First-principles data

compound & symmetry & functional & elastic stiffness constant C44 [GPa] \\
\hline
NaSbO3 & P4/mbm & MACE-MPA-0+D3(BJ) (machine-learned potential) & 96.19 \\